According to RPBE on rescaled r2SCAN geometries, a freestanding 1.24 nm (10-10) film of trigonal Ta2N in P-3m1 (14 atomic layers, symmetric Ta termination, as-cut d12 = 0.89 Å to the subsurface Ta layer) (remark: this method missed its lab check on elements' work functions) has a work function of 4.09 eV.
At the r²SCAN level, a freestanding 1.37 nm (112) film of tetragonal Al3Ti in I4/mmm (D0₂₂ structure, 6 atomic layers) (remark: this method missed its lab check on elements' work functions; magnetic here, unlike the bulk, perhaps spuriously) shows a work function of 4.16 eV.